Simulation summary

compound	space group	system	measured	method	remark	result
Ag2Cr2SnS6	C2/m	C2/m order with 33% unlike pairs	-	PBEsol+DMFT	-	maximum long-time d-shell magnetic moment in the paramagnetic phase 3.138 μ_B; maximum instantaneous local moment of a d shell 3.350 μ_B
Zn2SiO4-V	-	(100) biaxial strain, ε = -3.6%	unstrained Zn2SiO4 (willemite, R-3): band gap = 5.4 eV	HSE	-	computed bandgap 4.48 eV
Cs2CrBr6	Fm-3m, cubic	[110] axis strained uniaxially by +2%	-	HSE	-	largest on-site spin moment 3.052 μ_B
Mn6SiGeC2	I-42m, tetragonal	-	-	HSE	doubtful: it relaxed to a cell whose proportions differ from the given one's by over 8%	DOS near EF (about ±0.2 eV) 0.327 states/eV per atom; near-EF spin polarization -44.10 %; largest on-site spin moment 3.805 μ_B
LiLa2FeO6	R-3, rhombohedral	-	-	GGA-PBEsol	not the ground state	atomic volume 11.0 A^3/atom
MoAsP	P2/c, monoclinic	-	-	GGA-PBEsol	-	DOS near EF (about ±0.4 eV) 0.357 states/eV per atom
Ca2Ir4InGe3	P-4m2	-3.6% uniaxial strain along [001]	-	GGA-PBEsol	-	atomic volume 18.3 A^3/atom
Sr2HfTiO6	P4/mmm, tetragonal	at 2.5 GPa	-	B1WC	-	threshold energy for strong absorption (10 per micrometer) 4.509 eV; reflectance at 589 nm 13.08 %; RI at 589 nm 2.133; extinction coefficient at 589 nm 0.000; RI at 193 nm 2.000; extinction coefficient at 193 nm 0.566
Ti4W5	I4/mmm, tetragonal	[100] axis strained uniaxially by +1.2%	-	HSE	-	DOS near EF (about ±0.2 eV) 0.829 states/eV per atom; total energy per atom referenced to zero strain 0.462 meV/atom; axial stress under uniaxial loading (tensile positive) 1.939 GPa
Ta6WPd	I4/mmm, tetragonal	-	-	HISS	-	atomic volume 17.3 A^3/atom
Cu2MnSnS4	Aem2, orthorhombic	-	-	r²SCAN	-	atomic volume 20.5 A^3/atom
HfFeRhIn	P4/nmm, tetragonal	-	-	SOGGA	-	DOS near EF (about ±0.4 eV) 0.417 states/eV per atom
NaBaTiBiO6	F-43m, cubic	(001) biaxial strain, ε = -1%	-	r²SCAN	-	atomic volume 13.1 A^3/atom
InZnVF6	P312, trigonal	AFM stacking of FM (0001) layers	-	HSE	-	largest on-site spin moment 1.885 μ_B
Co3Ti2S2	R-3m, rhombohedral	with the lattice vectors of Co3Sn2S2	-	HSE	doubtful	computed bandgap 0.00 eV
UCoGa5	P4/mmm, tetragonal	-	band gap = 0 eV (a metal, no gap)	HSEsol	-	computed bandgap 0.00 eV
GdCoAl2	Cmmm, orthorhombic	-	-	PBEsol+DMFT	-	maximum long-time d-shell magnetic moment in the paramagnetic phase 0.137 μ_B; maximum instantaneous local moment of a d shell 1.377 μ_B; quasiparticle mass enhancement 1.207
ordered Mg0.4Hg0.6Te	I-4m2, tetragonal	-	-	TASK	-	directional harmonic mean hole mass ⟨1/mh*⟩⁻¹ 0.247 m0; median photon energy hν for optical transitions 4.080 eV
Sr2FeTaO6	P4/mmm, tetragonal	-	-	N12-SX	-	largest on-site spin moment 4.143 μ_B
Co7Au2	P-31m	-	-	PBEsol+SOC	-	computed bandgap 0.00 eV
Zn4Sb2S	I4/mmm	-	-	GGA-PBEsol	-	atomic volume 21.6 A^3/atom
Ti4TaCrGe4	P3m1, trigonal	-	-	LDA	-	DOS near EF (about ±0.2 eV) 0.846 states/eV per atom; near-EF spin polarization 2.29 %; largest on-site spin moment 1.347 μ_B
Ga3AlBP5	R3m, rhombohedral	-	-	LDA	-	atomic volume 18.1 A^3/atom
Si3C4	C2/m, monoclinic	-	-	PBE0	-	computed minimum direct band gap 3.134 eV
HfZrV4	Cm	-	-	PET-OMAD-S (machine-learned potential)	-	atomic volume 15.8 A^3/atom
BaSrH2Br4	P1, triclinic	ordered, space group P1, 50% unlike pairs	-	GGA-PBEsol	-	formation energy from the elements -1.74 eV/atom
Sr2CrTaO6	P4/mbm, tetragonal	AFM stacking of FM (100) layers	-	r²SCAN	-	total magnetic moment per atom 0.00 Bohr magnetons per atom
BiTe	Fm-3m, cubic	-	-	optB86b-vdW	-	DOS near EF (about ±0.4 eV) 0.777 states/eV per atom
Ta2Ir	I4/mmm, tetragonal	-	-	HSE	-	DOS near EF (about ±0.2 eV) 0.723 states/eV per atom; average band velocity magnitude at EF 4.717 10⁵ m/s
Ni3Au2CuSn2	Pm, monoclinic	-	-	WC	-	DOS near EF (about ±0.2 eV) 0.573 states/eV per atom
CN	F-43m, cubic	-	-	PET-OMAD-S (machine-learned potential)	-	relative energy E_rel (reference: Pnnm structure) 1344 meV/atom
Rh4AuMg3	I41/amd	at 10 GPa	-	r²SCAN	-	atomic volume 14.1 A^3/atom